Computed values

[DFT-PBE] Rh2 Tb1 Zn1 (Fm-3m) (remark: 4f moments left out): total magnetic moment per atom = 0.0 Bohr magnetons per atom